Computed values

orthorhombic HfSn₃O₈ (#21)
functional: r2SCAN meta-GGA
electron effective mass: 0.34 mₑ